Calculated properties

Formula, Symmetry, System, Theory, Remark, Result, experiment
SrTiO3, R-3c, -, DFT (r2SCAN), -, formation energy -3.46 eV/atom, SrTiO3 (Pm-3m): formation enthalpy -1672.4 kJ/mol (298 K)
LaScPd2InGa, P21/m, -, DFT (r2SCAN), -, volume 21.3 Å³/atom, -
Ni8Li, I4/mmm, -, DFT (r2SCAN), -, transverse speed of sound in a polycrystal 3.288 km/s; elastic Debye temperature 497.2 K, -
orthorhombic CuLi2S2Se2Ta, Fmm2, -, r2SCAN+SOC, -, hole mass (harmonic mean over directions) 1.628 m_e, -
rhombohedral S3Sc2, R-3m, -, TASK, -, median energy of the optical transitions 5.565 eV, -
trigonal CInNbZr, P-3m1, -, DFT-PBEsol, -, lowest optical phonon at the zone centre (negative if imaginary) 66.77 cm⁻¹, -
trigonal F6MoPb, P312, +3% strain applied along the [0001] axis, hybrid DFT (HSE06), -, lattice constant a 5.409 Å; lattice constant c 5.553 Å; density 4.923 g/cm³; mean distance to the nearest neighbour 2.026 Å; shortest distance from F to its first shell of neighbours 1.960 Å; longest distance from F to its first shell of neighbours 1.960 Å, -
trigonal CrF6Tl2, P-3m1, -, TM, doubtful: the cell isn't fully relaxed, magnetic moment 0.22 μB/atom, -
triclinic SSe, P1, -, DFT (LDA), doubtful, hole mass (harmonic mean over directions) 0.753 m_e, -
trigonal BiCaF6, P3, -, WC, doubtful: it includes the strain energy of another functional's geometry, energy relative to the R-3 order 28.11 meV/atom, -
Mo2FePt9, P4/mmm, -, hybrid DFT (HSE06), -, volume 15.1 Å³/atom, -
Ga3BN3P, Cm, at 3 GPa, DFT-PBEsol, -, density of states within about 0.2 eV of the Fermi level 0.047 states/eV per atom, -